1. Nb₃N (Pnma, orthorhombic), (1 0 0)-oriented surface, thickness t = 5.5 Å: DFT-HSE06 work function 3.65 eV